Calculated properties

## conversion of adsorbed Rh(chd) plus adsorbed O into adsorbed Rh plus adsorbed cyclo[CH(O)CHCH2CH2CHCH] on rhodium (100), chd: 1,3-cyclohexadiene
rev-vdW-DF2 results
remark: the saddle is only one stage's, and another may be higher; a lower path, on which other bonds change too, may exist; the barrier may be too low, as DFT didn't follow the whole path; the barrier may be far too high, as the path may not begin at the reactant's lowest pose; DFT didn't follow the whole path
Rh-C distance in the transition state (breaking bond): 3.37 Å
C-O distance in the transition state (forming bond): 1.46 Å
magnitude of the transition state's imaginary frequency (rigid slab): 32 cm-1
net Bader charge on the adsorbate in the transition state: -0.52 e
zero-point correction to the forward barrier: 0.09 eV